Calculated properties

| Formula | Symmetry | Method | Computed band-gap energy [eV] | observed |
|---|---|---|---|---|
| PbBi2O6 (lead bismuth oxide) | No. 162 | M11 | 5.89 | optical gap = 1.92 eV (PbSb2O6 type, diffuse reflectance) |
| NaOsOBr4 | No. 12 | TASK | 0.00 | - |